Crystal; Functional; Remark; Standard deviation over sites of the energy as a hydroxyl beside two trapped electrons less that as a hydride (charge -1) [eV]
H interstitial in an amorphous Sn-Zn mixed oxide (Sn:Zn = 1:1 by moles of metal); DD-PBE0; "a learned potential made the glass; not checked against measurements; some of its traps are shallow in r2SCAN, and may ionise in a larger cell"; 0.33